DFT results

| crystal | space group | case | experiment | method | remark | result |
|---|---|---|---|---|---|---|
| V2O5 | No. 19 | - | V2O5 (Pmmn): cohesive energy = 5.6292 eV per atom (0 K); V2O5 (rhombic, Pmmn): density = 3.357 g/cm³ (291 K) | r2SCAN meta-GGA | - | theoretical density 3.23 g/cm³; cohesion energy 5.81 eV/atom |
| Ba2GeS3F2 | No. 62 | - | - | HSE06 hybrid DFT | - | computed lowest direct bandgap 4.02 eV |
| KAuF4 | No. 140 | - | - | r2SCAN+rVV10 | - | ΔEf -1.97 eV/atom |
| Ca2MgAl3 | No. 194 | - | - | r2SCAN meta-GGA | - | theoretical density 2.27 g/cm³; energy above the convex hull of competing phases 22 meV per atom; cohesion energy 3.06 eV/atom; N(EF) 0.55 per eV per atom |
| TiNbSbO6 | No. 5 | gap: G0W0, wavelength: 589, thickness: 500 | - | G0W0@r2SCAN | - | computed G0W0 band gap used for the scissor correction of the spectrum 3.80 eV |
| LuBi2ReO8 | No. 1 | - | - | r2SCAN meta-GGA | - | ΔEf -2.00 eV/atom |
| Na4Sn3F10 | No. 15 | - | - | HSE06 hybrid DFT | - | computed lowest direct bandgap 4.62 eV |
| MoTc3 | No. 221 | - | - | r2SCAN meta-GGA | - | ΔEf 0.12 eV/atom |
| cubic perovskite BaNbO3 | No. 221 | - | - | r2SCAN+rVV10 | - | minimum principal-axis plasma energy ħω_p,min 4.71 eV; planar-surface αs 38 %; LSPR quality factor −ε′/ε″ (λ = 633 nm) 3.42; R at 633 nm 75 %; luminous transmittance in daylight (10 nm film) 97 % |
| La3GeN | Pnma | - | - | r2SCAN meta-GGA | - | ΔEf -1.05 eV/atom |
| Zr3CdAl | Cmmm | - | - | linear response in r2SCAN | - | λep 0.79 |
| ZrMoP | No. 189 | - | - | PBEsol, at 300 K with vibrations | - | V(300 K) from PBEsol including phonons 15.70 Å^3/atom |
| Cs2Au2Cl5 | I-42m | - | - | r2SCAN meta-GGA | - | current spin polarisation (positive for majority spin) 0.0 %; smallest principal plasma frequency 0.05 eV; maximum plasma frequency (r2SCAN) 4.14 eV; electron mean free path–resistivity product λρ_0 64.3 10⁻¹⁶ Ω m²; resistivity times electron mean free path along the axis where the product is smallest 21.4 10⁻¹⁶ Ω m²; rms Fermi velocity 7.49 10⁵ m/s |
| Zr4P3Te | No. 194 | - | - | r2SCAN meta-GGA | - | width of the photon-energy range with indefinite permittivity 0.00 eV; chroma 18; CIE L* 79; CIE a* 0.00; CIELAB b* 18; minimum principal-axis plasma energy ħω_p,min 2.52 eV |
| K2WSe4 | No. 62 | - | - | r2SCAN meta-GGA | - | high-frequency relative permittivity 5.04 |
| Ba4Ti3GeO12 | No. 160 | - | - | r2SCAN meta-GGA | without LO-TO splitting | top zone-centre optical mode 747 cm^-1 |